Computed values

Task: estimate the r2SCAN+rVV10 result for ZnMe2 adsorbed on bare monoclinic HfO2(-111) (associative (non-dissociative) adsorption at 0.76 nm⁻²).
Answer: d$_{min}$(C_ads-Hf_surf) 2.63 Å, d$_{min}$(Zn_ads-O_surf) 2.10 Å and largest Zn-C bond length change upon adsorption 0.128 Å